Computed values

compound; system; functional; remark; solute-to-nearest-Ru distance for the O solute [angstrom]; QTAIM charge of the O solute [e]; Voronoi volume VV of solute O [Å^3]
interfacial O at coincident Ru(0001)/TaN(0001) (WC type, N-terminated); minimum-energy site, areal solute density 1/1.01 nm⁻², commensurate 16:13 surface cells, θ = 13.9°, ε(TaN) = 2.2%, 2.2%; DFT-r2SCAN; an idealized interface, with no sites tried inside the TaN; 1.97; -0.89; 12.5